According to r2SCAN ΔSCF, the N–vacancy complex (N_{As}–V_{As}) in zinc-blende gallium arsenide (charge +3, atom: Ga with 1 N at 1.97 Å and 2 As at 2.45 Å, 2.0 Å from the defect) (remark: such values missed their lab check, which had only other elements; one k-point can split like atoms by about 0.3 eV) has an initial-state contribution to the Ga 2p core-level shift relative to the perfect crystal of 1.38 eV.